DFT results

formula  space group  case  functional  remark  result  expt.
BP  P6$_{3}$/mmc  -  AFQMC  -  cohesive energy 4.800 eV/atom  BP (zincblende, F-43m): cohesive energy = 5.2 eV per atom
Ca$_{6}$Se$_{3}$TeS$_{2}$  C2/m  -  WC  doubtful: it includes the strain energy of another functional's geometry  formation energy -2.02 eV per atom  -
TaW$_{3}$Mo$_{4}$  Pmmm  +1.5% biaxial strain in the (100) plane, other dimensions held  HSE06  -  calculated band gap 0.00 eV  -
TiNb$_{2}$WN$_{4}$  P3m1  -  r²SCAN+SOC  -  formation energy -1.19 eV per atom  -
Ba$_{2}$CrNbS$_{5}$O  I4mm  -  LAK  not the ground state  net magnetic moment 0.30 μB per atom  -
Li$_{2}$ZnSiS$_{4}$  I$\bar{4}$2m  -  r²SCAN  -  static dielectric constant 7.1  -
Y$_{2}$HfZrN$_{2}$O$_{4}$  C2  -  PBEsol  -  transverse speed of sound in a polycrystal 3.580 km/s; elastic Debye temperature 505.9 K  -
HgInNO  Pmc2$_{1}$  -  r²SCAN  -  formation energy -0.21 eV per atom  -
Y$_{2}$Ru$_{4}$Ge$_{2}$AsP  Amm2  -  PBEsol  doubtful: it relaxed to a cell whose proportions differ from the given one's by over 8%  volume 16.7 Å³ per atom  -
TaHfV2N4  Pmm2  on the lattice of TaNbV2N4  PBEsol  -  resistivity at 300 K 32.3 μΩ cm  -
MgTl2Se4  R-3m  on the lattice of MgIn2Se4  r²SCAN+rVV10  -  calculated band gap 0.23 eV  -
Cu$_{4}$SnPbTe$_{6}$  Cm  -  HSE06  -  density of states within about 0.4 eV of the Fermi level 0.138 states/eV per atom; shear modulus (Hill average) 21.12 GPa; Young's modulus (Hill average) 54.98 GPa; highest zone-centre vibration of the computed cell 191.5 cm⁻¹; energy of mixing from Cu2SnTe3 and Cu2PbTe3 in the Imm2 structure -0.402 meV/atom; Poisson's ratio (Hill average) 0.302  -